Computed values

We ran LDA on LaPd4Zn [F-43m] (remark: doubtful: it includes the strain energy of another functional's geometry) and found that its heat of formation is -0.6 eV/atom.